First-principles data

| compound | space group | system | functional | WF [eV] |
|---|---|---|---|---|
| PdBi2 | I4/mmm | (001) surface | r2SCAN+rVV10 | 3.82 |
| (001) tetragonal intermetallic TiPt5Al surface | P4/mmm | - | r2SCAN | 4.55 |